Compound  Space group  Theory  Result
Ba2Cu2NpS5  C2/m  r2SCAN meta-GGA  heat of formation -1.73 eV/atom
V₄Ga₃  I4/mmm  r2SCAN meta-GGA  cell volume per atom 14.5 A^3/atom
Sc₂Mn₂Sn₂C  C2/m  r2SCAN meta-GGA  ρλ product along the least favorable axis 59.9 ×10⁻¹⁶ Ω m²
VMn₆Ga₃  P2₁/m  r2SCAN meta-GGA  Ga 4p electron count per atom (filled states) 2.8; occupied Ga 4p band centre relative to EF -3.62 eV
KZnAs  P-6m2  r2SCAN+rVV10 shifted to the HSE06 gap  theoretical optical absorption onset relative to Eg 0.13 eV; E_onset (direct absorption, α = 10/μm) 1.99 eV; linear absorption coefficient (direct transitions, 589 nm) 12 per μm; photovoltaic efficiency limit of a 0.5 μm film from direct optical transitions 28.1 %
Ti₆NbBi  Amm2  r2SCAN meta-GGA  maximum integrated spin magnetization within an atomic sphere 1.00 μ_B; energy of the lowest competing magnetic order relative to the lowest altermagnetic order -17 meV per magnetic atom
CsRb2Np3O12  R-3m  HSE06 hybrid DFT  theoretical Eg^dir 2.81 eV; theoretical fundamental gap including spin–orbit effects 2.34 eV; theoretical smallest same-k valence-to-conduction gap with SOC 2.34 eV
C8N2F4  P212121  r2SCAN+rVV10 shifted to the HSE06 gap  refractive index na at 589 nm 1.96; refractive index n along [010] at λ = 589 nm 1.82; refractive index along the c axis at 589 nm 1.76
Na₄AuSn  Fmmm  r2SCAN meta-GGA  reflectance at a wavelength of 450 nm 62 %; reflectance at a wavelength of 550 nm 43 %; reflectance at a wavelength of 633 nm 42 %; reflectance at a wavelength of 650 nm 43 %
CrCoIrAl  F-43m  r2SCAN meta-GGA  partial DOS of Cr 3d states at EF per eV and Cr atom 0.72; partial DOS of Co 3d states at EF per eV and Co atom 0.12; partial DOS of Ir 5d states at EF per eV and Ir atom 0.33; partial DOS of Al 3p states at EF per eV and Al atom 0.093
BaSrZr₂O₆  P4/mmm  HSE06 hybrid DFT  theoretical Eg^dir 5.12 eV; theoretical fundamental gap including spin–orbit effects 4.74 eV
Fe₂CrSe₄  Cm  r2SCAN shifted to the HSE06 gap  principal refractive index at 589 nm (50° from a) 3.75; refractive index n along [010] at λ = 589 nm 3.67; 589 nm refractive index for polarization 20° off the c-axis 3.90
gallium tantalate  C2/m  r2SCAN meta-GGA  shortest Ta–O bond length 1.81 angstrom; shortest Ga–O bond length 1.87 angstrom
calcium peroxide  Immm  GW (G₀W₀@r2SCAN)  theoretical Eg^dir 6.07 eV; quasiparticle renormalization factor Z at the VBM 0.79; Z(CBM) 0.82
SrCuSi₃  I4mm  r2SCAN meta-GGA  bare intraband plasma frequency ħω_p 5.36 eV; minimum Drude plasma frequency over polarization directions 2.33 eV; lowest plasmon energy 14.89 eV; total solar absorptance of an opaque surface 42 %; visible light transmittance of a 10 nm film 19 %; spectral width of the hyperbolic regime 0.05 eV
Ca₂Rh₃IrSn₄  P-4m2  r2SCAN meta-GGA  interband ε2 at 0.5 eV 90; interband ε2 at 0.75 eV 47; interband ε2 at 1 eV 38; interband ε2 at 1.25 eV 27; interband ε2 at 1.5 eV 21; interband ε2 at 2 eV 12